At the HSE06 on r²SCAN geometries level, an O atom (bonded to 3 Ga; 2.98 Å from the defect) at an O vacancy (charge +2; the missing O was bonded to 3 Ga; nearest metals Ga at 1.6 Å, Ga at 2.1 Å, Ga at 2.2 Å, Ga at 3.1 Å and Ga at 3.3 Å) in Ga$_2$O$_3$ (amorphous) (remark: such values missed their lab check; a learned potential made the glass; includes a lasting rearrangement of the glass) shows an electric quadrupole coupling constant C_Q of the O-17 nucleus of 6.02 MHz.
According to RPBE//rev-vdW-DF2, the reaction Hf(N(CH3)2)(NH3)(Cp)* → Hf(NH3)(Cp)* + N(CH3)2* on Hf/N-terminated HfN(100) (remark: this method puts whole depositions too far uphill) has an energy of reaction with all species adsorbed separately of 0.02 eV.
According to r²SCAN+rVV10//rev-vdW-DF2, the dissociation of adsorbed SiH$_2$I$_2$ into adsorbed SiHI$_2$ and H on Br-covered, Si-terminated tetragonal MoSi$_2$(112) (6.5 Br nm⁻²) (1.24 nm² surface supercell) (remark: not checked against measurements; the surface itself rearranges; the layer rearranges into a higher form than its reference, and a lower one may exist; the layer has a lower arrangement that the search missed) has an energy of reaction with all species adsorbed separately of 0.04 eV.
According to HSE06, Cd$_\text{Sn}$ in rutile tin dioxide (q = 0, S = 1, near-D2h (mmm) point group) has a summed spin population Σρ(Cd) of 0.24 electrons, a summed spin population Σρ(O) of 1.80 electrons and a summed spin population Σρ(Sn) of -0.03 electrons.
According to CCSD(T)//ωB97X-D3(BJ), the gas-phase dissociative electron attachment e⁻ + Ge(NHMe)(NEtMe) → Ge(NEtMe)⁻ + NHMe (remark: not checked against measurements; a ground state's spin is unsure) has a 0 K thermochemical limit for the reaction of 3.00 eV.
At the r²SCAN-D4//ωB97X-D3(BJ) level, the gas-phase silylation Cu(dmap)2 + SiHCl3 → Cu(SiCl3)(dmap) + Hdmap (Hdmap: 1-dimethylamino-2-propanol, dmap: 1-dimethylamino-2-propoxide) (remark: not checked against measurements) shows a transition-state enthalpy at 298 K relative to the separated reactants, doublet path, step 1 of 2 of 11.0 kJ mol⁻¹.
At the r²SCAN+rVV10 level, a surface Ti atom (bonded to H and 8 Si; 0.1 Å below the adsorbate-free surface's top heavy atom) beside intact adsorbed W(NtBu)2(NMe2)2 on bare C54-TiSi2(001) (coverage 0.64 per nm²) (remark: the thin slab distorts; the surface is metastable, as it has a lower form; partly dissociated, with a bond stretched by over 18%; a bond of the surface opens) shows a bond length d(Ti-H) of 2.16 Å, a smallest bonded Ti–Si distance of 2.54 Å and a longest Ti–Si bond length of 2.81 Å.
According to r²SCAN, an additional platinum atom in the amorphous HfO$_2$ matrix (charge q = +4, E$_F$ − E$_{VBM}$ = E$_g$/2, mean of the per-cell minimum-energy sites) (remark: not checked against measurements; a learned potential made the glass; the glass settled further in some cells) has an incorporation energy with respect to bulk Pt of 5.88 eV and a dissolution energy with respect to a free Pt atom of 0.21 eV.
According to r²SCAN ΔSCF on r²SCAN+rVV10 geometries, a C atom (bonded to 3 H and F) of intact adsorbed CH3F on clean (0001)-oriented α-Al$_2$O$_3$ surface (0.73 nm⁻² coverage) (remark: its lab check passed, but had no case like this; less sure, as electrons probably drifted into a level that the hole pulls down) has a C 1s BE (vs. E$_{vac}$ of the adsorbate-free surface, one-point calibration to experiment) of 293.33 eV.
At the DD-PBE0 on HSE06 geometries level, Zn on In's site next to Zn on In's site in bixbyite In2O3 [Ia-3] (charge -1, spin 1/2, on the In site with 6 O at a mean 2.18 Å and the In site with 6 O at a mean 2.19 Å, about C1 symmetry, nucleus: Zn with 5 O at 2.05 to 2.16 Å, part of the defect, 2.58 Å from the atom with the most spin) (remark: this charge is never the stable one) shows an eQV_zz/h (⁶⁷Zn) of 17.4 MHz and a spin density integrated over the atom's Voronoi cell of 0.004 electrons.
According to TASK on r²SCAN geometries, tin-doped InAlP$_2$ (P-4m2) containing 6.8×10²⁰ cm⁻³ of substitutional Sn_Al (6.25% of that sublattice) (non-SOC calculation, ordered alloy host at its undoped r2SCAN lattice constants, periodic neutral impurity array) (remark: not checked against measurements) has a calculated VBM-referenced mean energy of the in-gap impurity band (IB) for majority spin of 2.07 eV, a calculated E$_{bottom}$(in-gap impurity band, majority spin) − E$_V$ of 1.94 eV, a calculated energy from the top of the valence band to the top of the majority-spin impurity band within the bandgap of 2.15 eV, an in-gap impurity band filling (majority spin) of 100 %, a Sn contribution to the majority-spin impurity band in the band gap of 29 % and a weight of the majority-spin in-gap impurity band on the neighbors of Sn of 50 %.
According to ωB97M-V/C-PCM//B3LYP-D4, acid hydrolysis of the In–O bond in the In$_2$O$_3$ cluster model InF$_2$(H$_2$O)-OIn(OH)$_2$(H$_2$O) by aqueous H$_3$O⁺ (microsolvated by 3 additional H2O, c(etchant) = 1 mol/L, bond hydrolysis) (remark: this method missed its lab check; includes the metal's uptake of water; the metal may hold too few waters; forms with a further bridge, which can be much lower, were left out) has a Gibbs free energy of the reactant complex relative to the separated reactants at 25 °C of -134.6 kJ mol⁻¹, a ΔG(separated reactants → TS) at 25 °C for In–O rupture of -81.8 kJ mol⁻¹ and a ΔG(separated reactants → product complex) at 25 °C of -97.7 kJ mol⁻¹.
According to r²SCAN+rVV10, one Re atom on free-standing monolayer 1H-WSe2 with a vacancy of one W and all its six Se neighbours (where it lands) (remark: this method missed its lab check) has an absolute out-of-plane displacement from the sheet mid-plane of 0.00 Å.
At the HSE06 ΔSCF on r²SCAN+rVV10 geometries level, a surface Cu atom (bonded to H and O; 0.8 Å below the adsorbate-free surface's top heavy atom) beside reacted trisilylamine (split into H8NSi3 (on Cu and O) and H (on Cu)) on bare Cu2O(111) (coverage 0.81 per nm²) (remark: its lab check passed, but had no case like this; another termination may be more stable; the surface is metastable, as it has a lower form; other products may be lower; less sure for a transition metal in a compound) shows a Cu 2p3/2 core-level shift with respect to the substrate line of 0.21 eV.
At the HSE06 ΔSCF on r²SCAN geometries level, an In atom (with a share of the trapped electrons; neighbours O at 2.10, 2.21, 2.23 and 2.56 Å; nearest metal Zn at 2.57 Å; 2.73 Å from the defect) at interstitial H (charge -1; as a hydroxyl; nearest metals Zn at 2.4 Å, Zn at 2.4 Å, Zn at 2.4 Å, Ga at 2.6 Å and In at 2.7 Å) in amorphous InGaZnO_x (In/Ga/Zn molar ratio 1/3/2) (remark: not checked against measurements; a learned potential made the glass; metals trap two of the electrons, and in HSE06 such forms are almost never as stable as charge +1; includes a lasting rearrangement of the glass; without the cell's charged background, about 0.2 eV higher per unit of positive charge) shows a ΔBE(In 3d) relative to the In mean in the defect-free film of -0.96 eV.
At the transition-state theory with Eckart tunneling on PBE0-D3(BJ)//ωB97X-D3(BJ) level, the gas-phase reaction Ti(N(CH$_3$)$_2$)4 + SiH$_2$Cl$_2$ → TiH(N(CH$_3$)$_2$)3 + SiHCl$_2$N(CH$_3$)$_2$ (remark: not checked against measurements) shows a log₁₀[k$_∞$(100 °C)/(cm³ molec⁻¹ s⁻¹)] of -21.3, a log₁₀[k$_∞$(200 °C)/(cm³ molec⁻¹ s⁻¹)] of -20.3, a log₁₀[k$_∞$(300 °C)/(cm³ molec⁻¹ s⁻¹)] of -19.6 and a log₁₀[k$_∞$(400 °C)/(cm³ molec⁻¹ s⁻¹)] of -19.1.